PBEsol ΔSCF on r²SCAN+rVV10 geometries gives a C atom (bonded to 3 H and C; C-C 1.53 Å; one of 2 alike) of intact adsorbed GaEt3 on clean Si(100)-p(2×2) with buckled dimers (coverage 0.85 per nm²) (remark: its lab check passed, but had no case like this; at best metastable, as a reacted form is lower) a core-level C 1s binding energy (from the vacuum level of the adsorbate-free surface, calibrated to one measured line) of 288.90 eV.

PBEsol ΔSCF on r²SCAN+rVV10 geometries gives a C atom (in C3H9Si; bonded to 3 H and Si; one of 3 alike) of reacted SiMe3Cl (split into C3H9Si (on O) and Cl (with no bond to the surface)) on non-crystalline Al2O3 carrying 7.2 OH per nm² of surface (coverage 0.90 per nm²) (remark: its lab check passed, but had no case like this; one small patch, and a learned potential made the glass; the surface is metastable, as it has a lower form; other products may be lower) a core-level C 1s binding energy (from the vacuum level of the adsorbate-free surface, calibrated to one measured line) of 289.17 eV.

r²SCAN ΔSCF on r²SCAN+rVV10 geometries gives a C atom (bonded to 3 H and C; one of 6 alike) of intact adsorbed Al(OiPr)3 on hydroxylated α-cristobalite SiO2(101) (single silanols, 4.9 OH/nm²) (coverage 0.61 per nm²) (remark: its lab check passed, but had no case like this) a core-level C 1s binding energy (from the vacuum level of the adsorbate-free surface, calibrated to one measured line) of 289.78 eV.

PBEsol ΔSCF on r²SCAN+rVV10 geometries predicts that a C atom (bonded to 2 F) of gaseous difluorocarbene (CF2) (isolated molecule) has a core-level C 1s binding energy (from the vacuum level, calibrated to one measured line) of 298.12 eV and a core-level C 1s binding-energy shift (relative to C bonded to 4 H in gaseous CH4) of 7.28 eV.

PBEsol ΔSCF on r²SCAN+rVV10 geometries gives a C atom (bonded to 3 H and N; one of 2 alike) of intact adsorbed SiMe3(NMe2) on bare cubic TaN(100), distorted (coverage 0.65 per nm²) (remark: its lab check passed, but had no case like this; the thin slab distorts; the surface is metastable, as it has a lower form; the slab is probably too thin, so it may be 0.4 eV off; at best metastable, as a reacted form is lower; the hole is probably overscreened in this small cell) a core-level C 1s binding energy (from the Fermi level, calibrated to one measured line) of 286.72 eV.

r²SCAN ΔSCF on r²SCAN+rVV10 geometries gives a C atom (bonded to H and 2 O) of intact adsorbed HCOOH on Ru(0001)-(2×2) with 0.25 ML of O in hcp sites (coverage 0.99 per nm²) a core-level C 1s binding energy (from the Fermi level, calibrated to one measured line) of 287.50 eV.

HSE06 ΔSCF on r²SCAN+rVV10 geometries gives a C atom (bonded to 2 H and 2 C; C-C 1.50 Å) of gaseous 1-ethylcyclopentadiene (EtCpH) (isolated molecule) a core-level C 1s binding energy (from the vacuum level, calibrated to one measured line) of 290.69 eV and a core-level C 1s binding-energy shift (relative to C bonded to 4 H in gaseous CH4) of -0.15 eV.

RPBE ΔSCF on r²SCAN+rVV10 geometries predicts that a C atom (bonded to H, C and N; 3.0 Å above the adsorbate-free surface's top heavy atom) of intact adsorbed imidazole on clean TiN(100) (coverage 0.86 per nm²) (remark: its lab check passed, but had no case like this; the hole is probably overscreened in this small cell) has a core-level C 1s binding energy (from the Fermi level, calibrated to one measured line) of 286.23 eV.

PBEsol ΔSCF on r²SCAN+rVV10 geometries gives a C atom (bonded to 2 H and 2 C; one of 2 alike) of intact adsorbed (1,3-cyclohexadiene)(methylcyclopentadienyl)iridium on Ir(111), with a quarter layer of O in fcc hollows (2×2) (coverage 0.98 per nm²) (remark: its lab check passed, but had no case like this; the hole is probably overscreened in this small cell) a core-level C 1s binding energy (from the Fermi level, calibrated to one measured line) of 284.46 eV.

PBEsol ΔSCF on r²SCAN+rVV10 geometries gives a C atom (bonded to 3 H and C; one of 3 alike) of intact adsorbed tBuCOOH on non-crystalline HfO2 carrying 6.7 OH per nm² of surface (coverage 0.84 per nm²) (remark: its lab check passed, but had no case like this; one small patch, and a learned potential made the glass; at best metastable, as a reacted form is lower) a core-level C 1s binding energy (from the vacuum level of the adsorbate-free surface, calibrated to one measured line) of 289.55 eV.

RPBE ΔSCF on r²SCAN+rVV10 geometries gives a C atom (bonded to 3 H and C; one of 4 alike) of intact adsorbed SiH3(NiPr2) on clean RuAl(110) (coverage 1.00 per nm²) (remark: its lab check passed, but had no case like this; at best metastable, as a reacted form is lower; the hole is probably overscreened in this small cell) a core-level C 1s binding energy (from the Fermi level, calibrated to one measured line) of 284.89 eV.

PBEsol ΔSCF on r²SCAN+rVV10 geometries gives a C atom (bonded to H and 2 C, and to W of the surface; one of 3 alike) of intact adsorbed aniline on bare W(110) (coverage 0.88 per nm²) (remark: its lab check passed, but had no case like this) a core-level C 1s binding energy (from the Fermi level, calibrated to one measured line) of 284.32 eV.

RPBE ΔSCF on r²SCAN+rVV10 geometries gives a C atom (in C8H13Pt; bonded to H and 2 C, and to 3 Mo of the surface; one of 2 alike) of the adsorbed product of the step Pt(MeCp)Me3 → Pt(MeCp)Me2* + Me* on Mo(110) (clean surface) (coverage 0.89 per nm²) (remark: its lab check passed, but had no case like this; the product may have lower forms) a core-level C 1s binding energy (from the Fermi level, calibrated to one measured line) of 284.37 eV.

PBEsol ΔSCF on r²SCAN+rVV10 geometries predicts that a C atom (in C2H6In; bonded to 3 H and In; one of 2 alike) of the adsorbed product of the step O-H* + InMe3 → O-InMe2* + CH4 on hydroxylated anatase TiO2(001) surface (4.7 terminal OH/nm²) (coverage 0.78 per nm²) (remark: its lab check passed, but had no case like this; the real surface's full reconstruction is left out; the product may have lower forms) has a core-level C 1s binding energy (from the vacuum level of the adsorbate-free surface, calibrated to one measured line) of 288.94 eV.

HSE06 ΔSCF on r²SCAN+rVV10 geometries predicts that a C atom (bonded to H, C, Si and Cu) of gaseous (hexafluoroacetylacetonato)(vinyltrimethylsilane)copper (Cu(hfac)(vtms)) (isolated molecule) (remark: its lab check passed, but lacked some of these elements) has a core-level C 1s binding energy (from the vacuum level, calibrated to one measured line) of 290.30 eV and a core-level C 1s binding-energy shift (relative to C bonded to 4 H in gaseous CH4) of -0.54 eV.

RPBE ΔSCF on r²SCAN+rVV10 geometries predicts that a C atom (bonded to 2 O and C) of intact adsorbed acetic acid on CoSi2(111) (bare, Si-Co-Si termination) (coverage 0.91 per nm²) (remark: its lab check passed, but had no case like this; at best metastable, as a reacted form is lower) has a core-level C 1s binding energy (from the Fermi level, calibrated to one measured line) of 287.47 eV.

r²SCAN ΔSCF on r²SCAN+rVV10 geometries predicts that a C atom (in C2H5; bonded to 2 H and C, and to In of the surface) of reacted InEt3 (split into C4H10In (on O) and C2H5 (on In)) on clean amorphous InGaZnO4 (coverage 0.86 per nm²) (remark: its lab check passed, but had no case like this; one small patch, and a learned potential made the glass; other products may be lower) has a core-level C 1s binding energy (from the vacuum level of the adsorbate-free surface, calibrated to one measured line) of 289.87 eV.

r²SCAN ΔSCF on r²SCAN+rVV10 geometries gives a C atom (in C2H5Zn; bonded to 2 H, C and Zn) of reacted ZnEt2 (split into C2H5Zn (on Ge) and C2H5 (on Ge)) on bare Ge(100), with buckled dimers (p(2×2)) (coverage 0.78 per nm²) (remark: its lab check passed, but had no case like this; other products may be lower) a core-level C 1s binding energy (from the vacuum level of the adsorbate-free surface, calibrated to one measured line) of 288.30 eV.

HSE06 ΔSCF on r²SCAN+rVV10 geometries predicts that a C atom (bonded to H and 2 C; one of 5 alike) of intact adsorbed aniline on hydroxylated monoclinic ZrO2(-111), with 4.5 bridging OH per nm² (coverage 0.75 per nm²) (remark: its lab check passed, but had no case like this; a bond of the surface opens) has a core-level C 1s binding energy (from the vacuum level of the adsorbate-free surface, calibrated to one measured line) of 289.37 eV.

r²SCAN ΔSCF on r²SCAN+rVV10 geometries predicts that a C atom (bonded to 2 H, N and C; one of 2 alike) of gaseous diethylamine (HNEt2) (isolated molecule) has a core-level C 1s binding energy (from the vacuum level, calibrated to one measured line) of 291.25 eV, a core-level C 1s binding-energy shift (relative to C bonded to 4 H in gaseous CH4) of 0.41 eV, an initial-state part of the C 1s shift (relative to C bonded to 4 H in gaseous CH4) of 1.10 eV and a final-state (screening) part of the C 1s shift (relative to C bonded to 4 H in gaseous CH4) of -0.69 eV.

r²SCAN ΔSCF on r²SCAN+rVV10 geometries gives a C atom (in C10H9Ru; bonded to 2 C and Ru, and to Pt of the surface) of the adsorbed product of the step RuCp2 → C10H9Ru* + H* (RuCp2 dissociates at a C-H bond of a ring) on Pt(111) (clean surface) (coverage 0.94 per nm²) (remark: its lab check passed, but had no case like this; the program warned about the relaxation's electronic state; the product may have lower forms) a core-level C 1s binding energy (from the Fermi level, calibrated to one measured line) of 284.26 eV.